Within r2SCAN+rVV10, IrTe2 (C2/m) is found to have a magnetic moment per atom of 0.00 μ_B/atom.

SmBi3O6 (R3) was studied in r²SCAN, where its ρ equals 8.94 g/cc and its signed distance to the hull of all other phases (positive above) equals 54 meV atom⁻¹.

Mg₃CdZn₁₂Te₁₆ (magnesium cadmium zinc telluride) (I4̄m2) was studied in HSEsol, where its magnetic moment per atom equals 0.00 μ_B/atom.

Within r²SCAN, a (110) slab of Cd₂Ta₂O₇ (cadmium tantalum oxide) (C2/m) is found to have a γ_surf of 0.83 J/m2.

ordered Mg₀.₆Hg₀.₄Se (I4̄m2) was studied in HSE, where its computed minimum vertical gap between the valence and conduction bands equals 1.45 eV and its computed E_g (with SOC) equals 1.34 eV.

Cu16 S32 Si7 Ti1 Zn8 (Cm) (non-spin-polarized) was studied in r2SCANh, where its mean atomic volume equals 18.1 Å3/atom.

NiAs-type TiSb (P63/mmc) was studied in r²SCAN, where its ρ equals 6.38 g/cc, its signed distance to the hull of all other phases (positive above) equals -54 meV atom⁻¹, its E_coh equals 4.16 eV per atom and its total density of states (TDOS) at E_F equals 0.77 per eV per atom.

Zn₃BeSe₄ (zinc beryllium selenide) (P4̄3m) was studied in HSE06+D3, where its mean atomic volume equals 20.6 Å3/atom.